orthorhombic BiAsS3 (space group Pnma), (001) facet, t_film = 6.5 Å
functional: HSE06
theoretical band gap Eg: 1.7 eV